DFT results

* TeS2 (R-3m): r2SCAN+rVV10 shifted to the HSE06 gap refractive index in the long-wavelength limit 3.95, optical dielectric constant 15.6, refractive index at a wavelength of 589 nm 4.98, optical birefringence (λ → ∞) 0.587, refractive-index anisotropy at 589 nm 1.383, energy at which direct absorption first reaches 1 per micrometre 1.25 eV
* RuNa3Cl7 (Cm, #8): r2SCAN+rVV10 shifted to the HSE06 gap refractive index in the long-wavelength limit 1.83, optical dielectric constant 3.35, refractive index at a wavelength of 589 nm 1.77, optical birefringence (λ → ∞) 0.084, refractive-index anisotropy at 589 nm 0.274, energy at which direct absorption first reaches 1 per micrometre 1.90 eV
* C$_{13}$H$_{9}$FN$_{4}$O$_{4}$ (P$\bar{1}$): r2SCAN+rVV10 shifted to the HSE06 gap refractive index in the long-wavelength limit 2.05, optical dielectric constant 4.19, refractive index at a wavelength of 589 nm 2.40, optical birefringence (λ → ∞) 0.981, refractive-index anisotropy at 589 nm 1.558, energy at which direct absorption first reaches 1 per micrometre 2.43 eV
* SrMg$_{3}$TiN$_{4}$ (Cm): r2SCAN shifted to the HSE06 gap refractive index in the long-wavelength limit 2.32, optical dielectric constant 5.37, refractive index at a wavelength of 589 nm 2.44, optical birefringence (λ → ∞) 0.102, refractive-index anisotropy at 589 nm 0.131, Abbe number V$_{d}$ 13
* Li$_{2}$AgAuI$_{4}$ (I$\bar{4}$2m): r2SCAN+rVV10 shifted to the HSE06 gap refractive index in the long-wavelength limit 2.07, optical dielectric constant 4.29, refractive index at a wavelength of 589 nm 2.17, optical birefringence (λ → ∞) 0.019, refractive-index anisotropy at 589 nm 0.030, Abbe number V$_{d}$ 13
* MgHgTe$_{2}$ (I$\bar{4}$2d): r2SCAN+rVV10 shifted to the HSE06 gap refractive index in the long-wavelength limit 2.73, optical dielectric constant 7.47, refractive index at a wavelength of 589 nm 3.19, optical birefringence (λ → ∞) 0.011, refractive-index anisotropy at 589 nm 0.031, energy at which direct absorption first reaches 1 per micrometre 1.66 eV
* MgO (R-3m): r2SCAN shifted to the HSE06 gap refractive index in the long-wavelength limit 1.70, optical dielectric constant 2.89, refractive index at a wavelength of 589 nm 1.72, optical birefringence (λ → ∞) 0.005, refractive-index anisotropy at 589 nm 0.005, Abbe number V$_{d}$ 61; vs experiment: MgO (Fm-3m): electronic permittivity 2.95 (square of refractive index); MgO (periclase, Fm-3m): refractive index 1.74 (visible light)
* C$_{12}$H$_{12}$B$_{2}$N$_{4}$ (P2$_{1}$/c): r2SCAN+rVV10 shifted to the HSE06 gap refractive index in the long-wavelength limit 1.89, optical dielectric constant 3.59, refractive index at a wavelength of 589 nm 1.98, optical birefringence (λ → ∞) 0.533, refractive-index anisotropy at 589 nm 0.649, Abbe number V$_{d}$ 14
* RaIF (P4/nmm): r2SCAN shifted to the HSE06 gap + SOC refractive index in the long-wavelength limit 1.89, optical dielectric constant 3.58, refractive index at a wavelength of 589 nm 1.93, optical birefringence (λ → ∞) 0.008, refractive-index anisotropy at 589 nm 0.009, Abbe number V$_{d}$ 32
* MgGaAlTe4 (I-4): r2SCAN+rVV10 shifted to the HSE06 gap refractive index in the long-wavelength limit 2.64, optical dielectric constant 6.97, refractive index at a wavelength of 589 nm 2.91, optical birefringence (λ → ∞) 0.009, refractive-index anisotropy at 589 nm 0.027, energy at which direct absorption first reaches 1 per micrometre 2.81 eV
* BaAuSeF (Cmme): r2SCAN shifted to the HSE06 gap refractive index in the long-wavelength limit 2.38, optical dielectric constant 5.67, refractive index at a wavelength of 589 nm 2.57, optical birefringence (λ → ∞) 0.192, refractive-index anisotropy at 589 nm 0.277, energy at which direct absorption first reaches 1 per micrometre 2.42 eV
* BaMg$_{2}$S$_{3}$ (Immm): r2SCAN shifted to the HSE06 gap refractive index in the long-wavelength limit 2.15, optical dielectric constant 4.60, refractive index at a wavelength of 589 nm 2.22, optical birefringence (λ → ∞) 0.029, refractive-index anisotropy at 589 nm 0.034, Abbe number V$_{d}$ 21
* DyPtF$_{7}$ (P2$_{1}$/c): r2SCAN shifted to the HSE06 gap refractive index in the long-wavelength limit 1.63, optical dielectric constant 2.64, refractive index at a wavelength of 589 nm 1.64, optical birefringence (λ → ∞) 0.012, refractive-index anisotropy at 589 nm 0.013, Abbe number V$_{d}$ 48
* La$_{2}$MgZnS$_{5}$ (Cmc2$_{1}$): r2SCAN shifted to the HSE06 gap refractive index in the long-wavelength limit 2.53, optical dielectric constant 6.42, refractive index at a wavelength of 589 nm 2.70, optical birefringence (λ → ∞) 0.017, refractive-index anisotropy at 589 nm 0.015, energy at which direct absorption first reaches 1 per micrometre 2.56 eV
* CaBrCl (P2$_{1}$/m): r2SCAN+rVV10 shifted to the HSE06 gap refractive index in the long-wavelength limit 1.71, optical dielectric constant 2.93, refractive index at a wavelength of 589 nm 1.74, optical birefringence (λ → ∞) 0.033, refractive-index anisotropy at 589 nm 0.034, Abbe number V$_{d}$ 41
* KLi$_{2}$CeSb$_{2}$ (P$\bar{3}$m1): r2SCAN+rVV10 shifted to the HSE06 gap refractive index in the long-wavelength limit 2.96, optical dielectric constant 8.79, refractive index at a wavelength of 589 nm 4.26, optical birefringence (λ → ∞) 0.129, refractive-index anisotropy at 589 nm 0.132, energy at which direct absorption first reaches 1 per micrometre 1.41 eV
* MnSnTeO6 (P-31c): r2SCAN+U shifted to the HSE06 gap refractive index in the long-wavelength limit 1.93, optical dielectric constant 3.72, refractive index at a wavelength of 589 nm 1.97, optical birefringence (λ → ∞) 0.068, refractive-index anisotropy at 589 nm 0.067, Abbe number V$_{d}$ 29
* RbBa$_{2}$Cr$_{2}$Cl$_{11}$ (I4/mmm): r2SCAN+U+rVV10 shifted to the HSE06 gap refractive index in the long-wavelength limit 1.81, optical dielectric constant 3.26, refractive index at a wavelength of 589 nm 1.85, optical birefringence (λ → ∞) 0.007, refractive-index anisotropy at 589 nm 0.010, Abbe number V$_{d}$ 26
* Y$_{2}$MnNpO$_{8}$ (C2/m): r2SCAN shifted to the HSE06 gap refractive index in the long-wavelength limit 2.12, optical dielectric constant 4.51, refractive index at a wavelength of 589 nm 2.22, optical birefringence (λ → ∞) 0.216, refractive-index anisotropy at 589 nm 0.237, energy at which direct absorption first reaches 1 per micrometre 2.71 eV
* MgAl$_{2}$I$_{8}$ (C2/m): r2SCAN+rVV10 shifted to the HSE06 gap refractive index in the long-wavelength limit 2.00, optical dielectric constant 4.00, refractive index at a wavelength of 589 nm 2.07, optical birefringence (λ → ∞) 0.064, refractive-index anisotropy at 589 nm 0.074, Abbe number V$_{d}$ 22
* Mn(SeO$_{3}$)$_{2}$ (P2$_{1}$/c): r2SCAN+U shifted to the HSE06 gap refractive index in the long-wavelength limit 2.10, optical dielectric constant 4.42, refractive index at a wavelength of 589 nm 2.20, optical birefringence (λ → ∞) 0.128, refractive-index anisotropy at 589 nm 0.151, Abbe number V$_{d}$ 14
* Cs$_{2}$CaCd$_{2}$Se$_{4}$ (C2/m): r2SCAN+rVV10 shifted to the HSE06 gap refractive index in the long-wavelength limit 2.22, optical dielectric constant 4.94, refractive index at a wavelength of 589 nm 2.36, optical birefringence (λ → ∞) 0.070, refractive-index anisotropy at 589 nm 0.086, energy at which direct absorption first reaches 1 per micrometre 2.65 eV
* Ba$_{8}$V$_{7}$O$_{22}$ (C2/m): r2SCAN+U shifted to the HSE06 gap refractive index in the long-wavelength limit 2.15, optical dielectric constant 4.64, refractive index at a wavelength of 589 nm 2.70, optical birefringence (λ → ∞) 0.180, refractive-index anisotropy at 589 nm 1.148, energy at which direct absorption first reaches 1 per micrometre 2.18 eV
* YIr$_{2}$O$_{6}$ (P$\bar{3}$1m): r2SCAN shifted to the HSE06 gap refractive index in the long-wavelength limit 3.90, optical dielectric constant 15.2, refractive index at a wavelength of 589 nm 1.25, optical birefringence (λ → ∞) 1.331, refractive-index anisotropy at 589 nm 1.093, energy at which direct absorption first reaches 1 per micrometre 0.89 eV
* CeB$_{12}$H$_{12}$ (P31c): r2SCAN shifted to the HSE06 gap refractive index in the long-wavelength limit 2.32, optical dielectric constant 5.40, refractive index at a wavelength of 589 nm 1.49, optical birefringence (λ → ∞) 0.124, refractive-index anisotropy at 589 nm 0.145, energy at which direct absorption first reaches 1 per micrometre 1.11 eV
* Na$_{6}$Br$_{5}$Cl (C2/m): r2SCAN+rVV10 shifted to the HSE06 gap refractive index in the long-wavelength limit 1.68, optical dielectric constant 2.81, refractive index at a wavelength of 589 nm 1.70, optical birefringence (λ → ∞) 0.000, refractive-index anisotropy at 589 nm 0.000, Abbe number V$_{d}$ 38
* Sm$_{3}$NbO$_{4}$S$_{3}$ (Pna2$_{1}$): r2SCAN shifted to the HSE06 gap refractive index in the long-wavelength limit 2.41, optical dielectric constant 5.83, refractive index at a wavelength of 589 nm 2.52, optical birefringence (λ → ∞) 0.037, refractive-index anisotropy at 589 nm 0.042, Abbe number V$_{d}$ 17
* Cs$_{6}$K$_{3}$AlSb$_{4}$ (P6$_{3}$/mmc): r2SCAN+rVV10 shifted to the HSE06 gap refractive index in the long-wavelength limit 2.55, optical dielectric constant 6.49, refractive index at a wavelength of 589 nm 3.23, optical birefringence (λ → ∞) 0.306, refractive-index anisotropy at 589 nm 0.735, energy at which direct absorption first reaches 1 per micrometre 1.77 eV
* GaSbS$_{3}$ (Pnma): r2SCAN+rVV10 shifted to the HSE06 gap refractive index in the long-wavelength limit 2.90, optical dielectric constant 8.38, refractive index at a wavelength of 589 nm 3.22, optical birefringence (λ → ∞) 0.259, refractive-index anisotropy at 589 nm 0.359, energy at which direct absorption first reaches 1 per micrometre 2.36 eV
* TlCrPuO$_{6}$ (P$\bar{3}$1c): r2SCAN shifted to the HSE06 gap refractive index in the long-wavelength limit 2.69, optical dielectric constant 7.26, refractive index at a wavelength of 589 nm 3.13, optical birefringence (λ → ∞) 0.495, refractive-index anisotropy at 589 nm 0.518, energy at which direct absorption first reaches 1 per micrometre 1.81 eV
* C$_{12}$H$_{16}$OSe$_{2}$ (P$\bar{1}$): r2SCAN+rVV10 shifted to the HSE06 gap refractive index in the long-wavelength limit 1.83, optical dielectric constant 3.36, refractive index at a wavelength of 589 nm 1.88, optical birefringence (λ → ∞) 0.225, refractive-index anisotropy at 589 nm 0.257, Abbe number V$_{d}$ 25
* Cs2NbAtBr5 (Fmm2): r2SCAN+rVV10 shifted to the HSE06 gap refractive index in the long-wavelength limit 2.03, optical dielectric constant 4.13, refractive index at a wavelength of 589 nm 2.20, optical birefringence (λ → ∞) 0.117, refractive-index anisotropy at 589 nm 0.229, energy at which direct absorption first reaches 1 per micrometre 1.63 eV